Computed values

| Formula | Symmetry | System | Functional | Remark | Result |
|---|---|---|---|---|---|
| α-cristobalite SiO2(101) with 4.9 single silanols per nm² | - | O atom (in F4HOW; bonded to H and W; donating an H bond to O) of the adsorbed product of the step O-WF5* + H2O → O-WF4(OH)* + HF (earlier: WF6 binds at O-H and loses F as HF), coverage 0.61 per nm² | r²SCAN ΔSCF on r²SCAN+rVV10 geometries | not checked against measurements; the product may have lower forms | O 1s core-level shift with respect to O bound to 2 H atoms in gaseous H₂O -1.54 eV; initial-state contribution to the O 1s core-level shift relative to O bonded to 2 H in gas-phase H₂O 1.68 eV; O 1s core-level shift minus its initial-state part, relative to O bonded to 2 H in gas-phase H₂O -3.22 eV |
| a-HfO₂ between two TiN(001) contacts (5.2 extra O/nm²) | - | O atom (bonded to 3 Hf at 2.13 to 2.18 Å and 1 La at 3.04 Å; bonded to the added La; 4.8 Å into the amorphous HfO2 from the electrode's outer plane) at La on Hf's site (2.9 Å into the amorphous HfO2 from the electrode's outer plane) in a stack | PBEsol ΔSCF on r²SCAN geometries | atoms' shifts narrowly missed their lab check; one small model of the interface; the stack has a lower, rebuilt form; includes a wider rearrangement of the stack; atoms move off their sites | E_B(O 1s, with defect) − E_B(O 1s, same atom without defect) 0.56 eV; initial-state contribution to the O 1s core-level shift relative to the same atom without the defect 0.64 eV; O 1s ΔBE, final-state part (with defect minus without, same atom) -0.08 eV |
| amorphous Al₂O₃ bearing 7.2 OH groups per square nanometer | - | O atom (bonded to S, and to Al of the surface) of intact adsorbed MeSO3H, θ = 0.90 nm⁻² | r²SCAN ΔSCF on r²SCAN+rVV10 geometries | not checked against measurements; one small patch, and a learned potential made the glass; the surface is metastable, as it has a lower form; at best metastable, as a reacted form is lower | core-level shift (CLS) of O 1s with respect to O bound to S in the free methanesulfonic acid molecule -0.25 eV; initial-state part of the O 1s shift (relative to O bonded to S in gaseous MeSO3H) 0.84 eV; final-state (screening) part of the O 1s shift (relative to O bonded to S in gaseous MeSO3H) -1.09 eV |
| amorphous Al2O3 on amorphous InGaZnO4 | - | O atom (bonded to 1 H at 0.97 Å, 1 Al at 1.94 Å, 1 Cu at 2.09 Å and 1 Ga at 2.10 Å; bonded to the added H and Cu; 0.7 Å into the amorphous InGaZnO4 from the interface) at Cu on Ga's site with added H (charge 0; spin moment 1 μB; 1.6 Å into the amorphous InGaZnO4 from the interface) in a stack | r²SCAN ΔSCF on HSE06 geometries | atoms' shifts narrowly missed their lab check; one small model of the interface; the mean of any spin-split line | O 1s core-electron binding energy shift (ΔCEBE), zeroed at the interior average of the amorphous InGaZnO₄ film without the defect 1.36 eV |
| a-InGaZnO₄ obtained at a quenching rate of 3 K ps⁻¹ | - | O atom (neighbours Ga at 1.83 Å (which has 4 O), In at 2.05 Å (5 O), In at 2.23 Å (6 O)), undefected host, quenched structure no. 5 | r²SCAN ΔSCF | not checked against measurements; a learned potential made the glass | E_B(O 1s) − ⟨E_B(O 1s, defect-free film)⟩ -0.33 eV |
| amorphous indium zinc oxide with an atomic In:Zn ratio of 1:5 | - | O atom (of a hydroxyl; neighbours Zn at 1.97 Å (which has 5 O), Zn at 2.03 Å (5 O), Zn at 2.10 Å (5 O); H at 0.969 Å; 0.97 Å from the defect) at interstitial H (charge +1; as a hydroxyl; nearest metals Zn at 2.4 Å, Zn at 2.5 Å, Zn at 2.6 Å, Zn at 2.6 Å and Zn at 2.7 Å) | LAK ΔSCF on r²SCAN geometries | a learned potential made the glass; includes a lasting rearrangement of the glass; without the cell's charged background, about 0.2 eV higher per unit of positive charge | E_B(O 1s) − ⟨E_B(O 1s, defect-free film)⟩ 1.44 eV |
| Al₂O₃ on InGaZn₄O₇ (both amorphous) | - | O atom (bonded to 2 Al at 1.75 to 1.78 Å and 1 Zn at 1.97 Å; 0.2 Å into the amorphous InGaZn4O7 from the interface) in a stack | HSE06 ΔSCF | atoms' shifts narrowly missed their lab check; one small model of the interface | core-level shift (CLS) of O 1s from its mean binding energy at interior sites of the amorphous InGaZn₄O₇ 0.33 eV |
| β-Ga₂O₃ | C2/m | sulfur atom occupying an oxygen lattice site, charge +2, on the O site with 3 Ga at 1.84 to 1.94 Å, atom: O with 1 S at 1.69 Å and 2 Ga at 1.95 to 2.19 Å, 1.7 Å from the defect | HSE06 ΔSCF on r²SCAN geometries | such values missed their lab check | ΔE_B(O 1s) relative to the same site in the perfect lattice 2.60 eV; O 1s core-level binding energy shift relative to the average over O sites in the perfect crystal 2.37 eV |
| amorphous In2O3 | - | O atom (neighbours In at 2.15 Å (which has 6 O), In at 2.18 Å (5 O), In at 2.24 Å (4 O), In at 2.42 Å (5 O); 2.91 Å from the defect) at an O vacancy holding one H (charge +1; as H on metal; the missing O was bonded to 3 In; nearest metals In at 1.9 Å, In at 2.0 Å, In at 2.9 Å, In at 3.6 Å and In at 3.7 Å) | HSE06 ΔSCF on r²SCAN geometries | not checked against measurements; a learned potential made the glass; without the cell's charged background, about 0.2 eV higher per unit of positive charge | E_B(O 1s) − ⟨E_B(O 1s, defect-free film)⟩ 0.33 eV |
| amorphous indium gallium oxide with an atomic In:Ga ratio of 3:1 | - | O atom (neighbours In at 2.12 Å (which has 6 O), In at 2.17 Å (5 O), In at 2.26 Å (6 O), In at 2.27 Å (5 O); 2.76 Å from the defect) at an O vacancy (charge +2; the missing O was bonded to 2 In and 1 Ga; nearest metals In at 2.4 Å, In at 2.5 Å, Ga at 3.0 Å, In at 3.2 Å and Ga at 3.4 Å) | LAK ΔSCF on r²SCAN geometries | not checked against measurements; a learned potential made the glass; without the cell's charged background, about 0.2 eV higher per unit of positive charge | E_B(O 1s) − ⟨E_B(O 1s, defect-free film)⟩ 0.24 eV |
| monoclinic HfO2 | P21/c | vacancy of Hf next to interstitial H, charge -1, atom: O with 1 H at 0.97 Å and 2 Hf at 2.07 to 2.14 Å, 1.0 Å from the defect | r²SCAN ΔSCF | such values missed their lab check | ΔE_B(O 1s) relative to the same site in the perfect lattice 1.28 eV; O 1s core-level binding energy shift relative to the average over O sites in the perfect crystal 1.04 eV; initial-state O 1s binding-energy shift with respect to the corresponding site in the pristine crystal 0.56 eV; screening contribution to the O 1s binding-energy shift with respect to the corresponding site in the pristine crystal 0.72 eV |
| amorphous gallium zinc oxide with an atomic Ga:Zn ratio of 5:1 | - | O atom (of those within 4 Å) whose 1s level changes most at interstitial H (charge -1) | r²SCAN ΔSCF | not checked against measurements; a learned potential made the glass; without the cell's charged background, about 0.2 eV higher per unit of positive charge; some sites include a lasting rearrangement of the glass; most sites probably have a lower form | mean shift in O 1s core-electron binding energy (ΔCEBE) across 8 sites, measured from the oxygen average in the defect-free film -0.60 eV; O 1s chemical shift with respect to the average O 1s binding energy in the defect-free film, lowest of 8 sites -0.97 eV; ΔBE(O 1s) relative to the O mean in the defect-free film (max of 8 sites) -0.20 eV; mean O 1s binding-energy shift of the 3 sites coordinated by 2 Ga and 1 Zn, referenced to the mean for O in the defect-free film -0.82 eV; O 1s BE shift vs. the defect-free film's O mean (average of the 5 sites with 3 Ga as bonded neighbors) -0.47 eV |
| Si(110) with an overlayer of SiO₂ (model 2) | - | O atom (bonded to 2 Si at 1.64 Å with an angle of 128°; 3.6 Å from the defect's centre; 3.1 Å into the amorphous SiO2 from the interface) at a Si dangling bond (backed by three O) (charge 0; spin moment 1 μB; 3.5 Å into the amorphous SiO2 from the interface) in a stack | HSE06 ΔSCF | atoms' shifts narrowly missed their lab check; one small model of the interface; the mean of any spin-split line | E_B(O 1s, with defect) − E_B(O 1s, same atom without defect) 0.01 eV |
| Al₂O₃ on SiO₂ (both amorphous) | - | O atom (bonded to 3 Al at 1.72 to 1.96 Å; 3.1 Å from the defect's centre; 5.2 Å into the amorphous Al2O3 from the interface) at an O vacancy (charge -2; 4.4 Å into the amorphous Al2O3 from the interface) in a stack | HSE06 ΔSCF | atoms' shifts narrowly missed their lab check; one small model of the interface; includes a wider rearrangement of the stack | E_B(O 1s, with defect) − E_B(O 1s, same atom without defect) 0.07 eV |
| amorphous gallium zinc oxide with an atomic Ga:Zn ratio of 1:1 | - | O atom (neighbours Ga at 1.85 Å (which has 4 O), Ga at 1.94 Å (5 O), Ga at 2.01 Å (5 O)), undefected host, quenched structure no. 2 | r²SCAN ΔSCF | not checked against measurements; a learned potential made the glass | E_B(O 1s) − ⟨E_B(O 1s, defect-free film)⟩ -0.03 eV |
| metal-insulator-metal structure with W(110) electrodes and an amorphous HfO₂ dielectric | - | O atom (bonded to 1 W at 1.98 Å and 3 Hf at 2.16 to 2.55 Å; 2.2 Å into the amorphous HfO2 from the electrode's outer plane) in a stack | r²SCAN ΔSCF | atoms' shifts narrowly missed their lab check; one small model of the interface; the stack has a lower, rebuilt form; the shift's zero is unsure by a few tenths of an eV | O 1s binding energy shift relative to the average in amorphous HfO₂ at 3 to 5.5 Å from the metal -0.12 eV |
| amorphous indium gallium oxide with an atomic In:Ga ratio of 1:2 | - | O atom (neighbours Ga at 1.95 Å (which has 5 O), In at 2.10 Å (6 O), In at 2.11 Å (6 O); 3.62 Å from the defect) at an O vacancy (charge 0; the missing O was bonded to 2 In and 1 Ga; nearest metals Ga at 1.6 Å, In at 1.9 Å, In at 2.4 Å, Ga at 3.0 Å and Ga at 3.4 Å) | LAK ΔSCF on r²SCAN geometries | not checked against measurements; a learned potential made the glass | E_B(O 1s) − ⟨E_B(O 1s, defect-free film)⟩ -1.08 eV |
| amorphous In-Ga-Zn oxide (In:Ga:Zn = 2:1:2) | - | O atom (neighbours Ga at 1.84 Å (which has 4 O), Ga at 1.90 Å (3 O), In at 2.10 Å (5 O); 2.87 Å from the defect) at an O vacancy holding one H (charge -1; as H on metal; the missing O was bonded to 2 Ga and 1 Zn; nearest metals Zn at 1.7 Å, Ga at 1.8 Å, Ga at 2.6 Å, Zn at 2.9 Å and In at 3.2 Å) | r²SCAN ΔSCF | not checked against measurements; a learned potential made the glass; it may ionize in a larger cell; metals trap two of the electrons, and in HSE06 such forms are almost never as stable as charge +1; includes a lasting rearrangement of the glass; without the cell's charged background, about 0.2 eV higher per unit of positive charge | E_B(O 1s) − ⟨E_B(O 1s, defect-free film)⟩ 0.12 eV |
| amorphous InGaZnO_x (In/Ga/Zn molar ratio 4/2/3) | - | O atom (neighbours Zn at 1.88 Å (which has 4 O), Zn at 1.90 Å (4 O), Zn at 1.95 Å (4 O); 2.34 Å from the defect) at interstitial H (charge -1; as H on metal; nearest metals Ga at 1.6 Å, Zn at 2.0 Å, In at 2.7 Å, Zn at 3.0 Å and Zn at 3.3 Å) | r²SCAN ΔSCF | not checked against measurements; a learned potential made the glass; usually not the lowest form at this charge; without the cell's charged background, about 0.2 eV higher per unit of positive charge | E_B(O 1s) − ⟨E_B(O 1s, defect-free film)⟩ -0.16 eV |
| cubic Y2O3 | Ia-3 | N on O's site next to interstitial H, charge 0, atom: O with 4 Y at 2.23 to 2.37 Å, 2.9 Å from the defect | PBEsol ΔSCF on r²SCAN geometries | such values missed their lab check | change in oxygen 1s binding energy from its perfect-crystal value -0.08 eV |
| rutile SnO2 | P42/mnm | Al on Sn's site next to Sb on Sn's site, charge 0, atom: O with 1 Sb at 1.99 Å, 1 Al at 2.02 Å and 1 Sn at 2.09 Å, 2.0 Å from the defect | HSE06 ΔSCF on r²SCAN geometries | such values missed their lab check | change in oxygen 1s binding energy from its perfect-crystal value 0.08 eV |
| amorphous InGaZnO_x (In/Ga/Zn molar ratio 2/3/1) | - | O atom (neighbours Ga at 1.91 Å (which has 4 O), Zn at 2.08 Å (4 O), In at 2.25 Å (5 O), In at 2.31 Å (5 O); 2.26 Å from the defect) at an O vacancy (charge +2; the missing O was bonded to 1 In and 2 Ga; nearest metals In at 2.2 Å, Ga at 2.2 Å, Ga at 2.3 Å, In at 3.4 Å and Zn at 3.4 Å) | LAK ΔSCF on r²SCAN geometries | not checked against measurements; a learned potential made the glass; without the cell's charged background, about 0.2 eV higher per unit of positive charge | E_B(O 1s) − ⟨E_B(O 1s, defect-free film)⟩ 0.51 eV |
| amorphous InGaZnO_x (In/Ga/Zn molar ratio 3/1/2) | - | O atom (neighbours Zn at 1.98 Å (which has 4 O), Ga at 2.01 Å (5 O), In at 2.14 Å (5 O), In at 2.37 Å (4 O); 2.31 Å from the defect) at an O vacancy holding one H (charge -1; as H on metal; the missing O was bonded to 2 In and 2 Zn; nearest metals In at 1.3 Å, In at 1.7 Å, In at 2.8 Å, Zn at 3.8 Å and Ga at 3.8 Å) | LAK ΔSCF on r²SCAN geometries | not checked against measurements; a learned potential made the glass; metals trap two of the electrons, and in HSE06 such forms are almost never as stable as charge +1; without the cell's charged background, about 0.2 eV higher per unit of positive charge | E_B(O 1s) − ⟨E_B(O 1s, defect-free film)⟩ -0.91 eV |
| Al(111) (clean surface) | - | O atom (bonded to 3 Al of the surface) of the adsorbed product of the step MoO2Cl2 → MoOCl2* + O*, θ = 0.91 nm⁻² | r²SCAN ΔSCF on r²SCAN+rVV10 geometries | not checked against measurements; the product may have lower forms | ΔBE(O 1s) vs. O bonded to Mo in MoO₂Cl₂(g) (adsorbate-free surface work function Φ added) -3.29 eV; O 1s XPS shift due to initial-state effects, relative to Mo-bound O in MoO₂Cl₂ vapor, after adding the work function of the surface without adsorbate -1.33 eV; final-state contribution to the O 1s core-level shift relative to O bonded to Mo in gas-phase MoO₂Cl₂, with the work function of the adsorbate-free surface added -1.96 eV |
| p(2×1)-O/Mo(110) (0.5 ML, threefold hollow) | - | O atom (bonded to C) of intact adsorbed tricarbonyl(1,3-cyclohexadiene)ruthenium, θ = 0.89 nm⁻² | PBEsol ΔSCF on r²SCAN+rVV10 geometries | not checked against measurements; at best metastable, as a reacted form is lower | core-level O 1s binding-energy shift (relative to O bonded to C in gaseous Ru(chd)(CO)3, after adding the adsorbate-free surface's work function) -1.10 eV |
| Al₂O₃ on gallium-terminated (001) GaAs | - | O atom (bonded to 1 Al at 1.70 Å and 1 Ga at 1.79 Å with an angle of 121°; 0.4 Å into the GaAs from the interface) in a stack | PBEsol ΔSCF on HSE06 geometries | atoms' shifts narrowly missed their lab check; one small model of the interface; includes this model's interface dipole | core-level shift (CLS) of O 1s from its mean binding energy at interior sites of the amorphous Al₂O₃ -2.43 eV; ΔE_B(O 1s, initial state) relative to the amorphous Al₂O₃ interior mean -1.36 eV; final-state contribution to the O 1s core-level shift relative to the mean line inside the amorphous Al₂O₃ -1.07 eV |
| amorphous InGaZnO_x (In/Ga/Zn molar ratio 2/1/3) | - | O atom (neighbours Ga at 1.86 Å (which has 4 O), Zn at 2.10 Å (4 O), Zn at 2.19 Å (4 O), In at 2.19 Å (5 O); 2.37 Å from the defect) at an O vacancy (charge 0; the missing O was bonded to 2 In, 1 Ga and 1 Zn; nearest metals In at 1.9 Å, In at 2.2 Å, Ga at 2.4 Å, Zn at 3.0 Å and Zn at 3.4 Å) | HSE06 ΔSCF on r²SCAN geometries | not checked against measurements; a learned potential made the glass; includes a lasting rearrangement of the glass | E_B(O 1s) − ⟨E_B(O 1s, defect-free film)⟩ 0.28 eV |
| wurtzite ZnO | P6₃mc | lithium atom occupying a zinc lattice site complexed with an oxygen monovacancy, charge -1, atom: O with 1 Li at 1.90 Å and 3 Zn at 1.93 to 1.94 Å, 1.9 Å from the defect | HSE06 ΔSCF on r²SCAN geometries | such values missed their lab check | change in oxygen 1s binding energy from its perfect-crystal value -0.92 eV |
| amorphous InGaZnO_x (In/Ga/Zn molar ratio 3/1/1) | - | O atom (of a hydroxyl; neighbours Ga at 2.03 Å (which has 6 O), In at 2.18 Å (4 O), In at 2.22 Å (6 O); H at 0.971 Å; 0.97 Å from the defect) at interstitial H (charge -1; as a hydroxyl; nearest metals Ga at 2.3 Å, In at 2.5 Å, In at 2.5 Å, In at 2.8 Å and Ga at 2.9 Å) | HSE06 ΔSCF on r²SCAN geometries | a learned potential made the glass; it may ionize in a larger cell; metals trap two of the electrons, and in HSE06 such forms are almost never as stable as charge +1; includes a lasting rearrangement of the glass; without the cell's charged background, about 0.2 eV higher per unit of positive charge | E_B(O 1s) − ⟨E_B(O 1s, defect-free film)⟩ 1.43 eV |
| bare (0001) β-Si₃N₄ | - | O atom (bonded to C, and to Si of the surface; accepting an H bond from O) of intact adsorbed acetylacetone (enol), θ = 0.67 nm⁻² | HSE06 ΔSCF on r²SCAN+rVV10 geometries | not checked against measurements; the surface is metastable, as it has a lower form; at best metastable, as a reacted form is lower | O 1s binding energy shift relative to O bonded to C in gas-phase acetylacetone 0.87 eV |
| pristine RuAl(110) | - | O atom (bonded to C and Ti, and to Al of the surface; one of 2 alike) of intact adsorbed Ti(OMe)4, θ = 1.00 nm⁻² | r²SCAN ΔSCF on r²SCAN+rVV10 geometries | not checked against measurements | core-level O 1s binding-energy shift (relative to O bonded to C and Ti in gaseous Ti(OMe)4, after adding the adsorbate-free surface's work function) -0.90 eV; initial-state part of the O 1s shift (relative to O bonded to C and Ti in gaseous Ti(OMe)4, after adding the adsorbate-free surface's work function) 1.20 eV; final-state (screening) part of the O 1s shift (relative to O bonded to C and Ti in gaseous Ti(OMe)4, after adding the adsorbate-free surface's work function) -2.10 eV |
| amorphous In-Ga-Zn oxide (In:Ga:Zn = 2:2:1) | - | hydroxyl's O at interstitial H (charge +1) | r²SCAN ΔSCF | a learned potential made the glass; without the cell's charged background, about 0.2 eV higher per unit of positive charge; some sites include a lasting rearrangement of the glass | mean O 1s binding-energy shift of the 4 sites coordinated by 2 In and 1 Zn, referenced to the mean for O in the defect-free film 1.11 eV; O 1s BE shift vs. the defect-free film's O mean (average of the 3 sites with 3 In as bonded neighbors) 1.32 eV; mean O 1s binding-energy shift of the 5 sites coordinated by 1 In and 1 Ga, referenced to the mean for O in the defect-free film 1.18 eV; average O 1s chemical shift for oxygen bonded to 1 In, 1 Ga and 1 Zn (4 sites, relative to the mean oxygen binding energy in the defect-free film) 1.85 eV; mean O 1s binding-energy shift of the 3 sites coordinated by 1 In and 1 Zn, referenced to the mean for O in the defect-free film 1.09 eV |